When orthorhombic Ag2RbI3 [Pmn21] is calculated with r2SCAN+rVV10, the density ρ is 4.85 g/cm³, the decomposition energy (negative if stable) is 63 meV atom⁻¹ and the cohesive energy is 2.62 eV per atom.
We ran r2SCAN+U on rhombohedral BeMnB2O6 [R-3] and found that its density ρ is 3.94 g/cm³ and its decomposition energy (negative if stable) is 182 meV atom⁻¹.